r²SCAN predicts that LaPtSb (F-43m) has a formation energy from the elements of -1.30 eV atom⁻¹.

r²SCAN predicts that cubic Y2O3 (Ia-3) (no spin) has a formation energy from the elements of -3.87 eV atom⁻¹. As measured, Y2O3 (Ia-3) has a formation enthalpy of -1905.3 kJ/mol (298 K).

r²SCAN gives the K4Mg2OSe3(10-1) surface (Cm) a specific surface energy of 0.29 J/m^2.

r²SCAN gives Hg2OsO6 (P42/mnm) an average volume per atom of 13.5 Å^3/atom.

r²SCAN gives ScTi3Sn7SbO16 (C2/m) a modulus of rigidity of 22 GPa and a Young's modulus (Y) of 60 GPa.

r²SCAN gives the (20-25) surface of BaIn3Ta4O12 (R-3m) (remark: perhaps lowered by a distortion) a specific surface energy of 0.92 J/m^2.

r²SCAN gives Sr2OF2 (P-3m1) a magnetization M of 0.00 μ_B/atom.

DD-r2SCANH with spin-orbit coupling predicts that Na2CuAs (Cmcm) has a difference between the lowest direct and fundamental band gaps (E_dir − E_g) in DD-r2SCANH of 0.12 eV.

LDA predicts that Ca2Os3Zn (P63/mmc) has a formation energy from the elements of 0.02 eV atom⁻¹.

r²SCAN predicts that KSm3Cu8Si8 (P4/mmm) has a modulus of rigidity of 66 GPa and a Young's modulus (Y) of 163 GPa.

derived from HSE06, and from the study of self-trapping (r2SCAN, with the carrier's self-interaction removed), with any spin-orbit correction predicts that HgBeF4 (Pmn21) has a theoretical bandgap with any SOC correction, minus the depth of the hole polaron level of 1.43 eV.

r²SCAN predicts that Ti6InGa (Pm-3) has a formation energy from the elements of -0.24 eV atom⁻¹.

r²SCAN predicts that the (110) face of diyttrium tricarbide (Y2C3) (I-43d) has a r2SCAN molecular adsorption energy of H2 of -0.20 eV.

r²SCAN predicts that Sr2CaB2N4 (R-3m) has an ε_∞ (r2SCAN) of 3.95.

r2SCAN+rVV10 gives the SrCaHf2O6(100) surface (P42mc) a specific surface energy of 1.54 J/m^2.

r²SCAN gives Sr2LaTaO6 (P21/c) a formation energy from the elements of -3.37 eV atom⁻¹.